| compound | system | theory | remark | result |
|---|---|---|---|---|
| amorphous InGaZnO4 of low density (4.75 g/cm³) | In atom (bonded to 6 O; 2.76 Å from the defect) at interstitial H (charge -1; as a hydroxyl; nearest metals Zn at 2.3 Å, Ga at 2.3 Å, In at 2.6 Å, In at 2.8 Å and In at 2.8 Å) | HSE06 on r²SCAN geometries | such values missed their lab check, which had only other elements; a learned potential made the glass; it may ionize in a larger cell; metals trap two of the electrons, and in HSE06 such forms are almost never as stable as charge +1; includes a lasting rearrangement of the glass | ¹¹⁵In C_Q 260 MHz |
| amorphous In-Ga-Zn oxide (In:Ga:Zn = 2:1:2) | In atom (bonded to 5 O; to 6 O without the defect; 2.42 Å from the defect) at an O vacancy (charge +2; the missing O was bonded to 2 In and 1 Zn; nearest metals In at 2.1 Å, In at 2.4 Å, Zn at 2.7 Å, Ga at 3.1 Å and Zn at 3.4 Å) | DFT (r2SCAN) | such values missed their lab check, which had only other elements; a learned potential made the glass | ¹¹⁵In C_Q -252 MHz; ηQ 0.18 |
| amorphous In-Ga-Zn-O (In:Ga:Zn = 10:1:1) | In atom (bonded to 6 O; 2.82 Å from the defect) at interstitial H (charge -1; as H on metal; nearest metals In at 1.8 Å, In at 2.1 Å, In at 2.8 Å, In at 2.8 Å and In at 2.8 Å) | DFT (r2SCAN) | such values missed their lab check, which had only other elements; a learned potential made the glass; usually not the lowest form at this charge | ¹¹⁵In C_Q 127 MHz; ηQ 0.48 |
| In₂O₃ in the amorphous phase | In atom (bonded to 5 O at 2.10 to 2.20 Å), defect-free, quenched sample 1 | r²SCAN with semicore states | such values missed their lab check, which had only other elements; a learned potential made the glass | ¹¹⁵In C_Q 199 MHz |
| amorphous In-Ga-Zn-O (In:Ga:Zn = 4:1:1) | In atom (bonded to 5 O; 3.87 Å from the defect) at an O vacancy (charge 0; the missing O was bonded to 3 In and 1 Zn; nearest metals In at 1.9 Å, In at 2.0 Å, In at 2.4 Å, Zn at 2.7 Å and Ga at 3.6 Å) | HSE06 on r²SCAN geometries | such values missed their lab check, which had only other elements; a learned potential made the glass; it may ionize in a larger cell | ¹¹⁵In C_Q -134 MHz |
| amorphous In-Ga-O with In:Ga = 2:1 | In atom (bonded to 5 O and 1 H; to 6 O without the defect; 2.11 Å from the defect) at an O vacancy holding one H (charge +1; as H on metal; the missing O was bonded to 2 In and 1 Ga; nearest metals In at 2.0 Å, In at 2.1 Å, Ga at 2.8 Å, In at 3.1 Å and Ga at 3.2 Å) | HSE06 on r²SCAN geometries | such values missed their lab check, which had only other elements; a learned potential made the glass; includes a lasting rearrangement of the glass | ¹¹⁵In C_Q 217 MHz |
| amorphous In-Ga-Zn oxide (In:Ga:Zn = 5:1:3) | In atom (with a share of the trapped electrons; neighbours O at 2.20, 2.22, 2.23 and 2.25 Å; nearest metal In at 2.91 Å; 1.82 Å from the defect) at an O vacancy holding one H (charge -1; as H on metal; the missing O was bonded to 2 In, 1 Ga and 1 Zn; nearest metals In at 1.8 Å, In at 1.9 Å, In at 2.7 Å, In at 3.3 Å and Ga at 3.6 Å) | LAK on r²SCAN geometries | such values missed their lab check, which had only other elements; a learned potential made the glass; it may ionize in a larger cell; metals trap two of the electrons, and in HSE06 such forms are almost never as stable as charge +1 | ¹¹⁵In C_Q 242 MHz; ηQ 0.72 |
| amorphous In-Ga-Zn-O (In:Ga:Zn = 1:1:4) | In atom (with a share of the trapped electrons; neighbours O at 2.16, 2.24 and 2.33 Å; nearest metal Zn at 2.65 Å; 4.11 Å from the defect) at an O vacancy holding one H (charge -1; as H on metal; the missing O was bonded to 1 Ga and 3 Zn; nearest metals Ga at 1.7 Å, Zn at 2.0 Å, Zn at 2.5 Å, Zn at 2.6 Å and Zn at 3.3 Å) | HSE06 on r²SCAN geometries | such values missed their lab check, which had only other elements; a learned potential made the glass; it may ionize in a larger cell; metals trap two of the electrons, and in HSE06 such forms are almost never as stable as charge +1; includes a lasting rearrangement of the glass | ¹¹⁵In C_Q -388 MHz; ηQ 0.13 |
| amorphous In-Zn-O with In:Zn = 1:5 | In atom (bonded to 4 O; to 5 O without the defect; 2.13 Å from the defect) at an O vacancy (charge +2; the missing O was bonded to 3 In; nearest metals In at 2.1 Å, In at 2.3 Å, In at 2.9 Å, Zn at 2.9 Å and Zn at 3.1 Å) | DFT (r2SCAN) | such values missed their lab check, which had only other elements; a learned potential made the glass; includes a lasting rearrangement of the glass | ¹¹⁵In C_Q -277 MHz; ηQ 0.54 |
| amorphous In-Ga-Zn-O (In:Ga:Zn = 4:2:3) | In atom (bonded to 5 O at 2.01 to 2.21 Å), defect-free, quenched sample 3 | HSE06 on r²SCAN geometries | such values missed their lab check, which had only other elements; a learned potential made the glass | ¹¹⁵In C_Q -163 MHz |
| amorphous In-Zn-O with In:Zn = 1:1 | In atom (bonded to 6 O; 3.95 Å from the defect) at an O vacancy holding two H (charge +2; as one H on metal and a hydroxyl; the missing O was bonded to 3 In and 1 Zn; nearest metals Zn at 1.9 Å, In at 2.2 Å, In at 2.2 Å, In at 2.7 Å and Zn at 3.3 Å) | HSE06 on r²SCAN geometries | such values missed their lab check, which had only other elements; a learned potential made the glass; the structure isn't a minimum in HSE06 | ¹¹⁵In C_Q -180 MHz |
| amorphous In-Ga-Zn-O (In:Ga:Zn = 3:1:1) | In atom (bonded to 6 O at 2.07 to 2.36 Å), defect-free, quenched sample 2 | LAK on r²SCAN geometries | such values missed their lab check, which had only other elements; a learned potential made the glass | ¹¹⁵In C_Q 206 MHz |
| amorphous In-Ga-Zn-O (In:Ga:Zn = 2:1:1) | In atom (bonded to 6 O; 2.61 Å from the defect) at interstitial H (charge +1; as a hydroxyl; nearest metals Zn at 2.2 Å, Ga at 2.4 Å, Zn at 2.4 Å, In at 2.6 Å and In at 2.8 Å) | DFT (r2SCAN) | such values missed their lab check, which had only other elements; a learned potential made the glass | ¹¹⁵In C_Q 96 MHz; ηQ 0.61 |
| amorphous In-Ga-O with In:Ga = 1:1 | In atom (bonded to 5 O and 1 H; to 5 O without the defect; 1.98 Å from the defect) at interstitial H (charge -1; as H on metal; nearest metals Ga at 1.7 Å, In at 2.0 Å, Ga at 3.3 Å, In at 3.3 Å and In at 3.4 Å) | HSE06 on r²SCAN geometries | such values missed their lab check, which had only other elements; a learned potential made the glass; usually not the lowest form at this charge | ¹¹⁵In C_Q -222 MHz |
| amorphous In-Ga-Zn-O (In:Ga:Zn = 5:1:6) | In atom (neighbours O at 2.11, 2.13, 2.16, 2.19 and 2.21 Å; nearest metal Zn at 3.17 Å; 2.5 Å from the defect) at interstitial H (charge +1; as a hydroxyl; nearest metals Zn at 2.5 Å, In at 2.5 Å, Ga at 2.6 Å, Zn at 2.7 Å and Zn at 3.0 Å) | LAK on r²SCAN geometries | such values missed their lab check, which had only other elements; a learned potential made the glass; includes a lasting rearrangement of the glass | ¹¹⁵In C_Q 280 MHz; ηQ 0.13 |
| amorphous In-Ga-O with In:Ga = 3:1 | In atom (bonded to 6 O; 2.66 Å from the defect) at an O vacancy holding two H (charge +2; as one H on metal and a hydroxyl; the missing O was bonded to 1 In and 2 Ga; nearest metals In at 1.8 Å, Ga at 1.8 Å, Ga at 2.7 Å, Ga at 2.9 Å and Ga at 3.5 Å) | DFT (r2SCAN) | such values missed their lab check, which had only other elements; a learned potential made the glass | ¹¹⁵In C_Q 140 MHz; ηQ 0.56 |
| amorphous In-Ga-Zn-O (In:Ga:Zn = 1:2:1) | In atom (bonded to 5 O; to 6 O without the defect; 2.87 Å from the defect) at an O vacancy (charge +2; the missing O was bonded to 1 In, 1 Ga and 1 Zn; nearest metals Zn at 2.1 Å, Ga at 2.7 Å, In at 2.9 Å, Zn at 3.4 Å and Ga at 3.5 Å) | HSE06 on r²SCAN geometries | such values missed their lab check, which had only other elements; a learned potential made the glass; includes a lasting rearrangement of the glass | ¹¹⁵In C_Q 381 MHz |